## C2H12ClNNa2O8P2 (P21/m)
r2SCAN+rVV10 results
square root of the per-axis mean-square displacement (MSD) of Na at 298 K: 0.135 angstrom
square root of the per-axis mean-square displacement (MSD) of C at 298 K: 0.127 angstrom
square root of the per-axis mean-square displacement (MSD) of P at 298 K: 0.104 angstrom
square root of the per-axis mean-square displacement (MSD) of O at 298 K: 0.133 angstrom
square root of the per-axis mean-square displacement (MSD) of N at 298 K: 0.120 angstrom
square root of the per-axis mean-square displacement (MSD) of H at 298 K: 0.194 angstrom

## cubic Li-Pd-Al compound LiPdAl2 (Fm-3m)
DFT (r2SCAN) results
square root of the per-axis mean-square displacement (MSD) of Li at 298 K: 0.106 angstrom
square root of the per-axis mean-square displacement (MSD) of Pd at 298 K: 0.078 angstrom
square root of the per-axis mean-square displacement (MSD) of Al at 298 K: 0.081 angstrom

## orthorhombic barium magnesium manganese sulfide (BaMgMnS3) (Cmcm)
DFT (r2SCAN) results
square root of the per-axis mean-square displacement (MSD) of Ba at 298 K: 0.114 angstrom
square root of the per-axis mean-square displacement (MSD) of Mg at 298 K: 0.117 angstrom
square root of the per-axis mean-square displacement (MSD) of Mn at 298 K: 0.100 angstrom
square root of the per-axis mean-square displacement (MSD) of S at 298 K: 0.102 angstrom

## tetragonal AlAgGeSe4 (I-4)
r2SCAN+rVV10 results
square root of the per-axis mean-square displacement (MSD) of Ag at 298 K: 0.153 angstrom
square root of the per-axis mean-square displacement (MSD) of Al at 298 K: 0.114 angstrom
square root of the per-axis mean-square displacement (MSD) of Ge at 298 K: 0.102 angstrom
square root of the per-axis mean-square displacement (MSD) of Se at 298 K: 0.114 angstrom

## tetragonal Ag2La2O2TeSe (P4mm)
DFT (r2SCAN) results
square root of the per-axis mean-square displacement (MSD) of Ag at 298 K: 0.141 angstrom
square root of the per-axis mean-square displacement (MSD) of La at 298 K: 0.080 angstrom
square root of the per-axis mean-square displacement (MSD) of O at 298 K: 0.089 angstrom
square root of the per-axis mean-square displacement (MSD) of Te at 298 K: 0.098 angstrom
square root of the per-axis mean-square displacement (MSD) of Se at 298 K: 0.101 angstrom

## rhombohedral InLaPO (R-3m)
DFT (r2SCAN) results
square root of the per-axis mean-square displacement (MSD) of La at 298 K: 0.073 angstrom
square root of the per-axis mean-square displacement (MSD) of In at 298 K: 0.091 angstrom
square root of the per-axis mean-square displacement (MSD) of P at 298 K: 0.083 angstrom
square root of the per-axis mean-square displacement (MSD) of O at 298 K: 0.087 angstrom

## tetragonal lanthanum cobalt silicide (LaCoSi) (P4/nmm)
r2SCAN+rVV10 results
square root of the per-axis mean-square displacement (MSD) of La at 298 K: 0.080 angstrom
square root of the per-axis mean-square displacement (MSD) of Co at 298 K: 0.078 angstrom
square root of the per-axis mean-square displacement (MSD) of Si at 298 K: 0.082 angstrom

## trigonal lithium cerium antimonide (Li3CeSb2) (P-3m1)
DFT (r2SCAN) results
square root of the per-axis mean-square displacement (MSD) of Li at 298 K: 0.147 angstrom
square root of the per-axis mean-square displacement (MSD) of Ce at 298 K: 0.089 angstrom
square root of the per-axis mean-square displacement (MSD) of Sb at 298 K: 0.093 angstrom

## rhombohedral potassium gadolinium telluride (KGdTe2) (R-3m)
r2SCAN+rVV10 results
square root of the per-axis mean-square displacement (MSD) of K at 298 K: 0.139 angstrom
square root of the per-axis mean-square displacement (MSD) of Gd at 298 K: 0.105 angstrom
square root of the per-axis mean-square displacement (MSD) of Te at 298 K: 0.106 angstrom

## orthorhombic lanthanum aluminate (Cmcm)
DFT (r2SCAN) results
square root of the per-axis mean-square displacement (MSD) of La at 298 K: 0.070 angstrom
square root of the per-axis mean-square displacement (MSD) of Al at 298 K: 0.068 angstrom
square root of the per-axis mean-square displacement (MSD) of O at 298 K: 0.086 angstrom

## NaSr3TaO6 (R-3c)
DFT (r2SCAN) results
square root of the per-axis mean-square displacement (MSD) of Na at 298 K: 0.101 angstrom
square root of the per-axis mean-square displacement (MSD) of Sr at 298 K: 0.079 angstrom
square root of the per-axis mean-square displacement (MSD) of Ta at 298 K: 0.060 angstrom
square root of the per-axis mean-square displacement (MSD) of O at 298 K: 0.088 angstrom

## BiFeIn2O6 (R3)
r2SCAN+U results
square root of the per-axis mean-square displacement (MSD) of Bi at 298 K: 0.078 angstrom
square root of the per-axis mean-square displacement (MSD) of Fe at 298 K: 0.072 angstrom
square root of the per-axis mean-square displacement (MSD) of In at 298 K: 0.070 angstrom
square root of the per-axis mean-square displacement (MSD) of O at 298 K: 0.086 angstrom

## orthorhombic terbium manganite
r2SCAN+U results
square root of the per-axis mean-square displacement (MSD) of Tb at 298 K: 0.066 angstrom
square root of the per-axis mean-square displacement (MSD) of Mn at 298 K: 0.063 angstrom
square root of the per-axis mean-square displacement (MSD) of O at 298 K: 0.075 angstrom

## tetragonal CrCoSbO6 (P42nm)
r2SCAN+U results
square root of the per-axis mean-square displacement (MSD) of Co at 298 K: 0.049 angstrom
square root of the per-axis mean-square displacement (MSD) of Cr at 298 K: 0.052 angstrom
square root of the per-axis mean-square displacement (MSD) of Sb at 298 K: 0.050 angstrom
square root of the per-axis mean-square displacement (MSD) of O at 298 K: 0.067 angstrom

## rhombohedral aluminum selenate (R-3)
DFT (r2SCAN) results
square root of the per-axis mean-square displacement (MSD) of Al at 298 K: 0.073 angstrom
square root of the per-axis mean-square displacement (MSD) of Se at 298 K: 0.069 angstrom
square root of the per-axis mean-square displacement (MSD) of O at 298 K: 0.104 angstrom

## elpasolite Rb2NaAlF6 (Fm-3m)
DFT (r2SCAN) results
square root of the per-axis mean-square displacement (MSD) of Rb at 298 K: 0.108 angstrom
square root of the per-axis mean-square displacement (MSD) of Na at 298 K: 0.106 angstrom
square root of the per-axis mean-square displacement (MSD) of Al at 298 K: 0.083 angstrom
square root of the per-axis mean-square displacement (MSD) of F at 298 K: 0.110 angstrom